## clean Ru(0001), reaction [C5H6O2]H* + HfCpCl3 → [C5H6O2]Hf(C5H5)Cl2* + HCl (HfCpCl3 = trichloro(cyclopentadienyl)hafnium) at a full inhibitor layer of acetylacetone (enol) (bound by Hacac → C5H7O2* + ½ H2; 2.5 per nm²), 1.57 nm² surface unit cell, gas-phase pressure of 10 Pa
transition-state theory on r²SCAN+rVV10 results
remark: not checked against measurements; from a constrained structure, not a true saddle; the products lie above the transition state; with estimated vibrations
log10 of the first-order pre-exponential factor for reaction of the adsorbed species in s⁻¹ at 250 °C: 12.0
log10(k/s⁻¹) from the adsorbed state at 250 °C: 8.3